Calculated properties

[transition-state theory on HSE06-D3(BJ)//r2SCAN+rVV10 with a ωB97M-V cluster correction] (101) surface of α-cristobalite SiO2 with 4.9 Q³ silanols per nm², reaction O-SnI3* + H2O → O-SnI2(OH)* + HI (co-reactant's ligand exchange; following O-H* + SnI4 → O-SnI3* + HI; the grafted Sn is bonded to one O of the surface), slab area 1.63 nm² per cell (remark: r2SCAN+rVV10 missed its lab check on barriers; the products lie above the transition state; the saddle may be that of another motion): log10 of the first-order rate constant in s⁻¹ for barrier crossing from the adsorbed state at 300 °C = 1.7, log10 of the first-order rate constant in s⁻¹ for barrier crossing from the adsorbed state at 400 °C = 3.2